First-principles data

[r2SCAN] F at the Σ11 (332)[1-10] symmetric tilt grain boundary in fcc Cu, substituting on the most open Cu site, one solute atom per 1.20 nm² (remark: this method missed its lab check): segregation energy from a substitutional site in bulk Cu (negative if bound) = -0.52 eV